First-principles data

r2SCAN+rVV10 predicts that the 2D heterostructure SnSe2/BiTeI has an interface dipole barrier of 0.04 eV. r2SCAN gives LiCeCd6 [P4/mmm] an orbital-resolved DOS at EF for Ce 5d (eV⁻¹ per Ce atom) of 1.16, an orbital-resolved DOS at EF for Ce 4f (eV⁻¹ per Ce atom) of 0.31 and an orbital-resolved DOS at EF for Cd 4d (eV⁻¹ per Cd atom) of 0.006. HSE06 gives a B-site vacancy in chalcopyrite CuBSe2 an E(−1/−2) - E_VBM of 0.66 eV, an E_CBM - E(−1/−2) of 1.73 eV, an E(−2/−3) - E_VBM of 1.22 eV and an E_CBM - E(−2/−3) of 1.17 eV. r2SCAN predicts that Pt2CuB2 [I4/mmm] has a principal EFG component Vzz at the Pt site of -24.2 ×10²¹ V/m² and an EFG asymmetry parameter η at the Pt site of 0.00. HSE06 gives In hopping between interstitial positions in hexagonal lanthanum oxide [P-3m1] (3+ charge state) a barrier to migration along the (0 0 1) plane of 1.34 eV. r2SCAN + spin-orbit coupling predicts that LaFe2Al5 [Immm] has a magnetic anisotropy constant K of 0.17 MJ/m³ and a magnetic anisotropy energy (MAE) of 0.076 meV per magnetic atom. r2SCAN with HSE06 band edges predicts that a W dopant on a Ta site in SrGaTaO5 [C2/c] has an E(+1/0) - E_VBM of 3.97 eV, an E_CBM - E(+1/0) of 1.25 eV, an E(0/−1) - E_VBM of 4.51 eV, an E_CBM - E(0/−1) of 0.71 eV, an E(−1/−2) - E_VBM of 5.14 eV and an E_CBM - E(−1/−2) of 0.08 eV. HSE06 + spin-orbit coupling gives electrons as charge carriers in Cu3VTe3S [R3m] a Seebeck coefficient at 600 K and a carrier concentration of 1e+18 cm⁻³ of -767 μV K⁻¹, a Seebeck coefficient at 600 K and a carrier concentration of 1e+19 cm⁻³ of -569 μV K⁻¹, a Seebeck coefficient at 600 K and a carrier concentration of 1e+20 cm⁻³ of -372 μV K⁻¹ and a Seebeck coefficient at 600 K and a carrier concentration of 1e+21 cm⁻³ of -183 μV K⁻¹. HSE06 + spin-orbit coupling predicts that LaBiS3 [P21/m] has an intrinsic σ/τ along the most conductive axis at 600 K of 3.2e-05 ×10¹⁸ per Ω m s, an undoped electrical conductivity over relaxation time along the second principal axis at 600 K of 1.2e-05 ×10¹⁸ per Ω m s and an undoped electrical conductivity over relaxation time along the third principal axis at 600 K of 7.1e-06 ×10¹⁸ per Ω m s. r2SCAN + spin-orbit coupling predicts that Ti4FeZn3 [P4/mmm] has a Fe orbital magnetic moment (spin quantization axis along c) of 0.026 μB and an orbital magnetic moment of iron with spins along the a axis of 0.027 μB. r2SCAN predicts that Hf3Co2Ir [P4/mmm] has a principal EFG component Vzz at the Ir site of -15.2 ×10²¹ V/m² and an EFG asymmetry parameter η at the Ir site of 0.00. r2SCAN predicts that Sc4MgIr2Ga [R-3m] has a magnitude of CQ(Ir) of 22.7 MHz and a position of the highest-frequency peak in the iridium NQR spectrum of 11.4 MHz. r2SCAN gives Ba4Cu [Pm-3m] a magnetization M of 0.00 μ_B/atom. r2SCAN gives the Mössbauer hyperfine parameters of 193Ir in Ba2Sr6RhIr [Fm-3m] a δ(Ir) relative to metallic Ir of 2.21 mm/s. r2SCAN + spin-orbit coupling gives Mn2Al5 [C2/m] an orbital moment of Mn with magnetisation in the [1 0 0.08] direction of 0.021 μB and an orbital moment of Mn with magnetisation in the [0.10 0 1] direction of 0.017 μB. r2SCAN with HSE06 band edges gives interstitial Se in Zn3Se2S [Cc] a ZPL of the conduction-band-to-defect transition (initial charge state +1) of 2.14 eV, a reorganization energy for electron capture by the q = +1 defect of 0.28 eV, a mean energy of the phonons coupled to electron capture by a center of charge +1 of 34 meV and an emission maximum assuming radiative electron capture by a center of charge +1 of 1.85 eV. r2SCAN+rVV10 predicts that Cs2Cu2NpSe4 [C2/m] has a mean energy of the filled neptunium 5f states measured from the valence band edge of -1.22 eV, a selenium 4p occupation number per atom of 4.8 and a mean energy of the filled selenium 4p states measured from the valence band edge of -2.96 eV. r2SCAN+rVV10 gives Pnnm OsP2(101) on F-43m GaSb(100) a d_min (film–substrate) of 2.31 angstrom. r2SCAN + spin-orbit coupling predicts that MnRhGa [P63/mmc] has a magnetic anisotropy constant K of 1.00 MJ/m³, a magnetic anisotropy energy (MAE) of 0.27 meV per magnetic atom, an anisotropy field of 2.4 T, a dimensionless magnetic hardness (κ) of 1.06 and an upper bound on (BH)_max of 223 kJ/m³. r2SCAN with HSE06 band edges gives interstitial Ta in Y3TaO7 [C2221] (in the growth that favours it most) a formation energy (charge +1, Fermi level at VBM) of 0.34 eV. r2SCAN + spin-orbit coupling gives SrMnAgP [P4/nmm] a magnetic anisotropy constant K of 0.15 MJ/m³ and a magnetic anisotropy energy (MAE) of 0.082 meV per magnetic atom. r2SCAN with HSE06 band edges gives a Mn dopant on a Si site in BaSi7P10 [P1] (1a site (0.41, 0.3, 0.74), most favorable growth conditions for the defect) (remark: further charges may be stable) a defect formation enthalpy with the Fermi energy at midgap of 1.33 eV. r2SCAN predicts that Ni2GeSe3 [Imm2] has a mean local plus induced spin moment per Ni atom of 0.49 μB. r2SCAN + spin-orbit coupling predicts that TiV2Co [Immm] has an orbital magnetic moment of titanium with spins along the a axis of -0.009 μB, an orbital magnetic moment of cobalt with spins along the a axis of 0.038 μB, a Ti orbital magnetic moment (spin quantization axis along c) of -0.012 μB and a Co orbital magnetic moment (spin quantization axis along c) of 0.038 μB. r2SCAN gives Cu3(CO3)2(OH)2 [P21/c] (temp. 300 K) a phonon thermal conductivity along the a axis of 4.5 W m⁻¹ K⁻¹, a lattice thermal conductivity along the b axis of 4.2 W m⁻¹ K⁻¹ and a c-axis lattice thermal conductivity of 4.4 W m⁻¹ K⁻¹. HSE06 + spin-orbit coupling gives electrons as charge carriers in Bi2Sb2Te3Se3 [R3m] a maximum PF/τ at 600 K with a Seebeck coefficient of at least 100 μV/K in magnitude of 3.3 ×10¹⁰ W/(m K² s) and a maximum PF/τ at 900 K with a Seebeck coefficient of at least 100 μV/K in magnitude of 7.2 ×10¹⁰ W/(m K² s). r2SCAN with HSE06 band edges gives V on Bi's site in SrBi6O4(PO4)4 [P-1] (site 2i at 0.33 0.13 0.51) an E(−1/−2) - E_VBM of 4.50 eV and an E_CBM - E(−1/−2) of 0.44 eV. r2SCAN+rVV10 with HSE06 band edges predicts that a Ga dopant on a Ge site in Ge8Te7Se [R3m] (Wyckoff position 9b at (0.16, 0.84, 0.83), most favourable chemical potential limit for the defect) has a defect formation enthalpy with the Fermi energy at midgap of 0.56 eV. HSE06 + spin-orbit coupling gives holes in ZrGeTe3Se [Cmc21] a maximum PF/τ at 300 K with a Seebeck coefficient of at least 100 μV/K in magnitude of 2.7 ×10¹⁰ W/(m K² s) and a maximum PF/τ at 600 K with a Seebeck coefficient of at least 100 μV/K in magnitude of 8.9 ×10¹⁰ W/(m K² s). r2SCAN+rVV10 gives Zn3(AsO4)2·8H2O [C2/m] (at 300 K) a percent 4-phonon contribution to τ⁻¹ of heat-carrying phonons of 6 and an off-diagonal contribution to lattice thermal conductivity in percent of 16. r2SCAN predicts that the 193Ir Mössbauer spectrum of Zr5Ru4Ir [P4/mmm] has a ΔEQ(Ir) of -1.28 mm/s, a principal EFG component Vzz at the Ir site of -8.33 ×10²¹ V/m² and an EFG asymmetry parameter η at the Ir site of 0.00. r2SCAN with HSE06 band edges predicts that a Gd dopant on a La site in La4Si2O7Se3 [I41/amd] (at (0.17, 0.42, 0.88), Wyckoff 16g, synthesis conditions most conducive to this defect) has a formation energy (charge 0, Fermi level at VBM) of 0.13 eV.